First-principles data

PET-OMat-S (machine-learned potential) run on Al₉Ni₄Co₂ in #146 finished: G_VRH = 78.57 GPa, VRH Young's modulus = 197.0 GPa, highest phonon frequency at q = 0 for the cell used in the calculation = 391.7 cm⁻¹, energy relative to the composition-weighted average of Co₂Al₃ and Ni₂Al₃ in their P3̄m1 forms = -4.801 meV/atom, polycrystalline Poisson's ratio ν (Hill average) = 0.254, polycrystalline longitudinal sound velocity = 7.049 km s⁻¹
r2SCAN run on Nb₄Sr₃Ba₂O₁₅ in #156 finished: calculated Eg = 3.1 eV
LDA run on Ag2TeSe4 in Pbam, As substituting for Se (2-fold site), 1 in 16 (remark: doubtful: it includes the strain energy of another functional's geometry) finished: substitutional energy = 0.0 eV
TM run on Al₃Pd₃PtGe in #146 finished: D(E) averaged from about 0.4 eV below to about 0.4 eV above EF = 0.264 states/eV per atom
r2SCAN run on (010)-oriented TlAg₂AsS₄ surface in #23, 10.2 Å thick film finished: valence band maximum below the vacuum level = 5.4 eV
PBEsol run on CrTa₅ in #65, neutral point defect V_Cr, supercell size: 24 atoms finished: D(E) averaged from about 0.4 eV below to about 0.4 eV above EF = 1.163 states/eV per atom
HSE06 run on PtSn₂Hf₂Se₁₀, point defect As_Se (site 3 of 10) in a sheet, x_As = 5% (remark: doubtful) finished: work function = 6.0 eV
r2SCAN run on VNb₃S₆ in #182, point defect Mn_V, sublattice concentration 1/4 finished: D(E) averaged from about 0.4 eV below to about 0.4 eV above EF = 0.191 states/eV per atom, spin polarization near the Fermi level = 34.48 %, total magnetic moment per cell = 10.63 μB, highest spin moment of any atom = 4.295 μB
HSE06 run on Ni2GaGe2 in Pmmn, (100) surface, 8.0 Å film finished: D(E) averaged from about 0.2 eV below to about 0.2 eV above EF = 0.264 states/eV per atom
r2SCAN run on (010)-oriented ZrIn₂Te₃ surface in #12, 12.8 Å thick film finished: surface energy γ = 0.5 J/m2
r2SCAN run on (110)-oriented InCo₂Ta surface in #225, 4.3 Å thick film finished: work function = 4.6 eV
PBEsol run on PtMg₂ in #140, point defect Mn_Mg, sublattice concentration 1/16 finished: D(E) averaged from about 0.4 eV below to about 0.4 eV above EF = 0.338 states/eV per atom, spin polarization near the Fermi level = -7.41 %, total magnetic moment per cell = 4.322 μB, highest spin moment of any atom = 3.964 μB
r2SCAN+D3(BJ)-ATM run on (010)-oriented Sc₂Se₃ surface in #11, 7.6 Å thick film finished: surface energy γ = 0.8 J/m2
HSE06 run on SnCu₄Sr in #216, point defect Fe_Cu, sublattice concentration 1/16 (remark: doubtful: it includes the strain energy of another functional's geometry) finished: substitutional energy = 0.7 eV
PET-OMat-S (machine-learned potential) run on FeCo6Ni5 in Immm finished: lowest q = 0 optical phonon frequency ν_opt (minus sign if imaginary) = 131.8 cm⁻¹
HSE06 run on (100)-oriented WTa₄ surface in #87, 10.9 Å thick film finished: D(E) averaged from about 0.2 eV below to about 0.2 eV above EF = 0.765 states/eV per atom
N12 run on Fe2Co3, (0001) film, about 8 Å thick ({111} on the underlying cubic axes) finished: D(E) averaged from about 0.2 eV below to about 0.2 eV above EF = 0.924 states/eV per atom, spin polarization near the Fermi level = -75.50 %, highest spin moment of any atom = 2.617 μB
HSE06 run on In2GeSTe2 in I4mm, O substituting for S, 1 in 5 finished: substitutional energy = -1.4 eV
HISS run on Hf3NbAl2C2 in P3m1, (11-20) surface, 8.0 Å film finished: D(E) averaged from about 0.2 eV below to about 0.2 eV above EF = 0.369 states/eV per atom
PET-OMat-S (machine-learned potential) run on La₇Mg in #225, neutral point defect V_La (next to 10 La and 2 Mg), Mg-rich environment, 32 atoms per supercell finished: energy of formation = 1.4 eV
PBEsol run on Ga₄Ca in #139 finished: D(E) averaged from about 0.4 eV below to about 0.4 eV above EF = 0.253 states/eV per atom
rev-vdW-DF2 run on Mo₂WO₈ in #164, atomically thin sheet, number of layers: 1 finished: D(E) averaged from about 0.2 eV below to about 0.2 eV above EF = 0.258 states/eV per atom
PBEsol run on In₂AgTe₃I in #1, neutral point defect Te_I, 28-atom cell, μi = μi(pure element) finished: energy of formation = 1.4 eV
Stillinger-Weber (force field) run on Zn₂Cd₃SSe₄ in #160 (remark: without LO-TO splitting) finished: ω_max(Γ) = 369 cm⁻¹
r2SCAN run on Nb₅Si₃ in #69, point defect Li_Si (site 2 of 3), sublattice concentration 1/12 finished: unit-cell parameter a = 9.313 Å, b-axis lattice constant = 9.303 Å, lattice constant c = 11.88 Å, average of the 9 shortest interatomic distances from the doping site = 2.599 Å, relative change in volume per atom = -0.111 %
r2SCAN run on Zn₆Pt₄La in #187, point defect Ag_Zn (11-fold site), sublattice concentration 1/18 finished: unit-cell parameter a = 7.273 Å, lattice constant c = 4.094 Å, average of the 11 shortest interatomic distances from the doping site = 2.839 Å, relative change in volume per atom = 0.703 %
PET-OMat-S (machine-learned potential) run on ZnPt₅ in #123 finished: lowest q = 0 optical phonon frequency ν_opt (minus sign if imaginary) = 47.86 cm⁻¹
r2SCAN run on Pt₂Zr₂SSe₇ in #156, point defect Bi_Se (site 3 of 7), sublattice concentration 1/21 finished: D(E) averaged from about 0.4 eV below to about 0.4 eV above EF = 0.227 states/eV per atom
HISS run on NbSi₃C₄ in #6 finished: D(E) averaged from about 0.4 eV below to about 0.4 eV above EF = 0.105 states/eV per atom
r2SCAN run on Mo₃NbAs₆ in #8, neutral point defect V_Mo (next to 6 As, 3 Mo and 2 Nb), 30-atom cell, μi = μi(pure element) finished: energy of formation = 2.5 eV
PBEsol run on (101)-oriented Y₈MgS₄ surface in #87, 7.3 Å thick film finished: ⟨dNN⟩ = 2.669 Å, height difference between the highest and lowest nuclei in the film = 6.326 Å, shortest nearest-neighbor distance = 2.593 Å
PBEsol run on Co2Ni3Al2 in C2/m, neutral O interstitial, 28-atom cell finished: D(E) averaged from about 0.4 eV below to about 0.4 eV above EF = 0.864 states/eV per atom, spin polarization near the Fermi level = -35.59 %, total magnetic moment per cell = 11.49 μB, highest spin moment of any atom = 1.429 μB